* a-Se0.61Sb0.25As0.14: r²SCAN+rVV10 (remark: a learned potential made the glass) mass density 4.953 g/cc, Young modulus 17.316 GPa, average nearest-neighbor bond length 2.566 Å, ΔEf -0.124 eV atom⁻¹